Computed values

* TaVO5 (Pmm2), +3% shear strain between [010] and [001]: PBE electron band mass 2.39 m_e